Computed values

transition-state theory on r²SCAN+rVV10 predicts that the reaction [C4H9O3P]H* + Ru(EtCp)2 → [C4H9O3P]Ru(EtCp)* + EtCpH (Ru(EtCp)2 = bis(ethylcyclopentadienyl)ruthenium) at a full inhibitor layer of butylphosphonic acid (bound by BuPO3H2 + OH* → PC4H10O3* + H2O; 3.8 per nm²), less one molecule per cell, on disordered RuO$_{2}$ layer on Ru(0001), with 3.8 OH per nm² (a model of ruthenium's native oxide) (A = 1.57 nm², P = 10 Pa) (remark: not checked against measurements; from a constrained structure, not a true saddle; its electronic state is in doubt; one patch of a glass that a learned potential made; the reference layer relaxed to a lower form; with estimated vibrations) has a log10(net TOF / s⁻¹) at 150 °C, without competing reactions of -16.8, a log10(net TOF / s⁻¹) at 250 °C, without competing reactions of -13.7 and a log10(net TOF / s⁻¹) at 350 °C, without competing reactions of -11.6.
rev-vdW-DF2//r²SCAN+rVV10 predicts that the reaction Mo(MeCp)(CO)2(NO) → O* + C8H7MoNO2* (Mo(MeCp)(CO)2(NO) = dicarbonyl(methylcyclopentadienyl)(nitrosyl)molybdenum) at a full inhibitor layer of butanethiol (bound by BuSH → C4H9S* + ½ H2; 6.1 per nm²), less one molecule per cell, on clean W(110) (surface cell area 1.48 nm²) (remark: not checked against measurements; from a constrained structure, not a true saddle; the inhibitors move aside, over an unknown barrier; the reference layer relaxed to a lower form; the top may be a constrained point on the way into the layer) has a transition-state energy relative to the separated reactants of 1.48 eV.
transition-state theory on rev-vdW-DF2//r²SCAN+rVV10 gives tetrakis(dimethylamido)hafnium adsorbed on a full inhibitor layer of (dimethylamino)dimethyl(octyl)silane (bound by SiMe2(nOct)(NMe2) → SiC12H28N* + ½ H2; 1.9 per nm²), less one molecule per cell, on clean Ru(0001) (surface cell area 1.57 nm²) (remark: not checked against measurements; a better pose may have been missed; the reference layer relaxed to a lower form; with estimated vibrations) an Arrhenius activation energy for molecular desorption (250 °C) of 0.92 eV, a log10 of the molecular desorption rate constant in s⁻¹ at 150 °C of 8.1, a log10 of the molecular desorption rate constant in s⁻¹ at 250 °C of 10.2 and a log10 of the molecular desorption rate constant in s⁻¹ at 350 °C of 11.6.
transition-state theory on optB88-vdW//r²SCAN+rVV10 gives tetrakis(dimethylamido)hafnium adsorbed on a full inhibitor layer of aniline (bound by aniline + OH* → C6H6N* + H2O; 4.9 per nm²) on (0001)-oriented wurtzite ZnO with a hydroxyl-terminated surface carrying 5.6 bridged OH groups/nm² (A = 1.44 nm², P = 10 Pa) (remark: not checked against measurements; the polar slab has an unscreened field; with estimated vibrations) a log10(θ) at adsorption-desorption equilibrium for the intact molecule, 250 °C, reactions ignored of -7.7.